Calculated properties

Formula, Space group, Case, Theory, Result
Ti2Cu2WRu3, "P4mm, #99", -, rev-vdW-DF2, DOS near EF (about ±0.2 eV) 0.673 states/eV per atom
Ru3RhCo6, "P3m1, #156", +1.5% uniaxial strain along [1-100], SevenNet-l3i5 (machine-learned potential), E_strained − E_unstrained 1.784 meV per atom; uniaxial tensile stress (negative in compression) 3.065 GPa